Calculated properties

SiO2 on the polar faces of 4H-SiC (model 4), added F atom (bonded to 1 Si at 1.78 Å; 0.6 Å into the amorphous SiO2 from the interface at the Si face (0001) of 4H-SiC) at a regular C-C bond with added 2 F (charge -2; 0.2 Å into the amorphous SiO2 from the interface at the Si face (0001) of 4H-SiC) in a stack
functional: DFT-HSE06
remark: one small model of the interface; the passivant doesn't stay bonded at the defect
intrinsic-atomic-orbital (IAO) charge of F (ground state): -0.56 e

orthorhombic Hf0.5Zr0.5O2(100) on amorphous SiO2, added F atom (bonded to 1 Zr at 2.07 Å and 1 Hf at 2.08 Å with an angle of 116°; 0.2 Å into the orthorhombic Hf0.5Zr0.5O2 from the interface) at an O vacancy with added 2 F (charge +1; spin moment 1 μB; at the interface) in a stack
functional: DFT-HSE06
remark: one small model of the interface; the alloy is an ordered stand-in
intrinsic-atomic-orbital (IAO) charge of F (ground state): -0.47 e

GeO2/Ge(001) stack, added F atom (bonded to 1 Ge at 1.73 Å; 0.7 Å into the amorphous GeO2 from the interface) at a Ge dangling bond (backed by two Ge and one O) with added F (charge 0; 0.1 Å into the Ge from the interface) in a stack
functional: DFT-HSE06
remark: one small model of the interface
intrinsic-atomic-orbital (IAO) charge of F (ground state): -0.51 e

(001) silicon with HfO2 over an interlayer of SiO2, added F atom (bonded to 1 Si at 1.60 Å; 0.8 Å into the amorphous SiO2 from the Si/SiO2 interface at the channel's lower face) at a Si dangling bond (backed by two Si and one O) with added F (charge 0; 0.1 Å into the amorphous SiO2 from the Si/SiO2 interface at the channel's lower face) in a stack
functional: DFT-HSE06
remark: one small model of the interface
intrinsic-atomic-orbital (IAO) charge of F (ground state): -0.54 e